Crystal; Space group; System; Theory; Remark; Lowest stable q [e]
ordered Hf0.5Zr0.5O2; Pc; complex of Ga substituting for Hf and Y substituting for Hf, chemically ordered alloy; HSE06; "some electrons of Ga_Hf–Y_Hf(-4) may be the host's own; the host may rearrange around Ga_Hf–Y_Hf(-4); shallow levels aren't counted"; -4